| formula | space group | method | result |
|---|---|---|---|
| orthorhombic GaCrS3 | Cmc21, #36 | r2SCAN+rVV10 | volumetric mass density 3.764 g/cm3; mean distance to the closest neighbouring atom 2.285 Å; unit cell dimension a 3.596 Å; cell parameter along the b axis 18.27 Å; c-axis length 5.855 Å; average distance from S to its 3 nearest neighbors 2.358 Å |
| MgCdZn8O10 | Cmmm | HSE06 | volumetric mass density 6.677 g/cm3; mean distance to the closest neighbouring atom 2.108 Å; unit cell dimension a 4.354 Å; cell parameter along the b axis 21.52 Å; c-axis length 4.352 Å; average distance from Mg to its 6 nearest neighbors 2.160 Å |
| monoclinic Zn6Cd2SeSTe6 | Cm, #8 | HSE06 | volumetric mass density 5.439 g/cm3; mean distance to the closest neighbouring atom 2.582 Å; unit cell dimension a 28.27 Å; cell parameter along the b axis 4.326 Å; c-axis length 7.488 Å; ∠(a, c) of the conventional cell 95.05 deg |
| Ta2Nb2C5 | Cm | r2SCAN | volumetric mass density 9.242 g/cm3; mean distance to the closest neighbouring atom 2.153 Å; unit cell dimension a 9.984 Å; cell parameter along the b axis 4.381 Å; c-axis length 7.060 Å; ∠(a, c) of the conventional cell 135.0 deg |
| Zr3VMo2Ge4 | Amm2 | r2SCAN | volumetric mass density 7.860 g/cm3; mean distance to the closest neighbouring atom 2.585 Å; unit cell dimension a 3.735 Å; cell parameter along the b axis 9.709 Å; c-axis length 9.403 Å; average distance from V to its 6 nearest neighbors 2.638 Å |
| CdZn3SeS2Te | Imm2 | HSE06 | volumetric mass density 4.962 g/cm3; mean distance to the closest neighbouring atom 2.450 Å; unit cell dimension a 8.162 Å; cell parameter along the b axis 8.223 Å; c-axis length 11.55 Å; average distance from Se to its 4 nearest neighbors 2.528 Å |
| monoclinic Ac4Se2TeSH4 | C2/m, #12 | HSE06 | volumetric mass density 7.645 g/cm3; mean distance to the closest neighbouring atom 2.709 Å; unit cell dimension a 18.26 Å; cell parameter along the b axis 4.287 Å; c-axis length 7.466 Å; ∠(a, c) of the conventional cell 113.9 deg |
| ZnGaAlO4 | Imma | PBEsol | volumetric mass density 5.394 g/cm3; mean distance to the closest neighbouring atom 1.937 Å; unit cell dimension a 5.774 Å; cell parameter along the b axis 5.849 Å; c-axis length 8.243 Å; average distance from Zn to its 4 nearest neighbors 1.964 Å |